Calculated properties

## CoSi$_{2}$ (I4/mcm, tetragonal), at 6 GPa
SCAN+rVV10 results
density of states within about 0.2 eV of the Fermi level: 0.303 states/eV per atom